{"formula": "magnesium cadmium zinc selenide MgCd2ZnSe4", "sg": "No. 6", "case": "neutral Zn monovacancy (V_Zn), 32-atom supercell, referenced to the pure elements", "xc": "PBEsol", "formation enthalpy [eV]": 3.48}
{"formula": "MgSnSi2O6", "sg": "No. 15", "case": "neutral Mg-on-Sn antisite (Mg_Sn), 60-atom supercell, referenced to the pure elements", "xc": "PBEsol", "formation enthalpy [eV]": -2.60}
{"formula": "PdSe6Br2", "sg": "No. 2", "case": "neutral Se monovacancy (V_Se) (site 2 of 3), 27-atom supercell, referenced to the pure elements", "xc": "HSE06+D3(BJ)", "remark": "doubtful: it includes the strain energy of another functional's geometry", "formation enthalpy [eV]": 1.44}
{"formula": "CdZn6Se3Te4", "sg": "No. 160", "case": "neutral Te-on-Se antisite (Te_Se) (site 1 of 3), 42-atom supercell, referenced to the pure elements", "xc": "SevenNet-l3i5 (machine-learned potential)", "formation enthalpy [eV]": 0.37}
{"formula": "strontium tin telluride SrSn2Te3", "sg": "No. 164", "case": "neutral O interstitial defect (O_i), 24-atom supercell, referenced to the pure elements", "xc": "r2SCAN", "formation enthalpy [eV]": -1.56}
{"formula": "PdAu2Ag5 intermetallic", "sg": "No. 55", "case": "neutral Au monovacancy (V_Au), 32-atom supercell, referenced to the pure elements", "xc": "HSE06", "remark": "doubtful: it includes the strain energy of another functional's geometry", "formation enthalpy [eV]": 1.02}
{"formula": "Fe5Ni3B4", "sg": "Amm2", "case": "neutral Fe-on-Ni antisite (next to 4 B, 5 Fe and 6 Ni), 36-atom cell, from the pure elements", "xc": "r2SCAN", "formation enthalpy [eV]": -0.03}
{"formula": "RhPd4Cu5 intermetallic", "sg": "No. 123", "case": "neutral Cu-on-Pd antisite (Cu_Pd) (site 1 of 2), 40-atom supercell, referenced to the pure elements", "xc": "r²SCAN+rVV10", "remark": "doubtful: it includes the strain energy of another functional's geometry", "formation enthalpy [eV]": 0.19}
{"formula": "MgLa2Pd3As4", "sg": "P-4m2", "case": "neutral La vacancy, 40-atom cell, from the pure elements", "xc": "HSE06", "remark": "doubtful: it includes the strain energy of another functional's geometry", "formation enthalpy [eV]": 4.21}
{"formula": "HfTiGe2O8", "sg": "No. 3", "case": "neutral O monovacancy (V_O) (site 3 of 4), 24-atom supercell, referenced to the pure elements", "xc": "r2SCAN", "formation enthalpy [eV]": 4.23}
{"formula": "cubic barium stannate", "sg": "No. 221", "case": "neutral Cu interstitial defect (Cu_i), 40-atom supercell, referenced to the pure elements", "xc": "AM05", "remark": "doubtful: it includes the strain energy of another functional's geometry", "formation enthalpy [eV]": 4.19}
{"formula": "CaYZn4 intermetallic", "sg": "No. 71", "case": "neutral Y monovacancy (V_Y), 24-atom supercell, referenced to the pure elements", "xc": "r2SCAN", "formation enthalpy [eV]": 3.25}
{"formula": "strontium iron nitride Sr3FeN3", "sg": "No. 176", "case": "neutral Li interstitial defect (Li_i), 28-atom supercell, referenced to the pure elements", "xc": "SevenNet-0 (machine-learned potential)", "formation enthalpy [eV]": 0.98}
{"formula": "V3Ir", "sg": "Fm-3m", "case": "neutral V vacancy (next to 8 V), 32-atom cell, V-rich", "xc": "r²SCAN+SOC", "formation enthalpy [eV]": 1.87}
{"formula": "MnPd6In intermetallic", "sg": "No. 123", "case": "neutral Pd-on-In antisite (Pd_In), 32-atom supercell, referenced to the pure elements", "xc": "SevenNet-0 (machine-learned potential)", "formation enthalpy [eV]": 1.93}
{"formula": "MoCoP", "sg": "Pnma", "case": "neutral P vacancy, 24-atom cell, from the pure elements", "xc": "HSE06", "remark": "doubtful: it includes the strain energy of another functional's geometry", "formation enthalpy [eV]": 4.13}
{"formula": "CoNi2Cu5 intermetallic", "sg": "No. 6", "case": "neutral Ni-on-Co antisite (Ni_Co), 32-atom supercell, referenced to the pure elements", "xc": "r2SCAN", "formation enthalpy [eV]": -0.12}
{"formula": "LaCu2Bi2S2O4", "sg": "No. 139", "case": "neutral S monovacancy (V_S), 33-atom supercell, referenced to the pure elements", "xc": "PET-MAD-S 1.6 (machine-learned potential)", "remark": "doubtful: it includes the strain energy of another functional's geometry", "formation enthalpy [eV]": 1.23}
{"formula": "tin platinum sulfide Sn3PtS8", "sg": "No. 166", "case": "neutral S-on-Sn antisite (S_Sn), 24-atom supercell, referenced to the pure elements", "xc": "LDA", "remark": "doubtful: it includes the strain energy of another functional's geometry", "formation enthalpy [eV]": 2.27}
{"formula": "MnPd2Au intermetallic", "sg": "No. 123", "case": "neutral Pd monovacancy (V_Pd), 32-atom supercell, referenced to the pure elements", "xc": "r2SCAN", "formation enthalpy [eV]": 1.41}
{"formula": "Al8P5Sb3", "sg": "Amm2", "case": "neutral Sb vacancy (site 1 of 2), 32-atom cell, from the pure elements", "xc": "PBEsol", "formation enthalpy [eV]": 2.78}
{"formula": "strontium rhodium silicide SrRh4Si3", "sg": "No. 123", "case": "neutral Sr self-interstitial (Sr_i), 32-atom supercell, referenced to the pure elements", "xc": "PET-OMat-S (machine-learned potential)", "formation enthalpy [eV]": 4.61}
{"formula": "magnesium yttrium bismuth oxide Mg2YBiO6", "sg": "No. 146", "case": "neutral Y-on-Mg antisite (Y_Mg) (site 1 of 2), 40-atom supercell, referenced to the pure elements", "xc": "LDA", "remark": "doubtful: it includes the strain energy of another functional's geometry", "formation enthalpy [eV]": -2.74}
{"formula": "titanium tin platinum selenide TiSn2Pt2Se10", "case": "neutral Se monovacancy (V_Se) (next to 1 Sn and 2 Ti) in a sheet, 30-atom supercell, referenced to the pure elements", "xc": "MACE-MPA-0 (machine-learned potential)", "formation enthalpy [eV]": 0.97}